First-principles data

Task: estimate the PBEsol result for a (110)-oriented OsRb2F6 surface (space group Fm-3m, No. 225) (d_slab = 12.2 Å).
Answer: near-Fermi-level density of states (DOS, window half-width ≈ 0.2 eV) 0.890 states/eV per atom, spin polarization near the Fermi level -100 % and max. atomic spin moment ms 1.183 μ_B

Q: What does HSEsol+SOC give for a (100)-oriented SnSr2Sb2 surface (space group P4/mbm, No. 127) (d_slab = 4.1 Å)?
A: The near-Fermi-level density of states (DOS, window half-width ≈ 0.2 eV) is 0.948 states/eV per atom.

Task: estimate the HSE06 result for a (100)-oriented BiTi2Hf2Sb surface (space group I4mm, No. 107) (d_slab = 4.0 Å).
Answer: near-Fermi-level density of states (DOS, window half-width ≈ 0.2 eV) 0.488 states/eV per atom

Task: estimate the HSE06 result for a (11-20)-oriented AgAuPt2Sc4 surface (space group R-3m, No. 166) (d_slab = 9.3 Å).
Answer: near-Fermi-level density of states (DOS, window half-width ≈ 0.2 eV) 0.639 states/eV per atom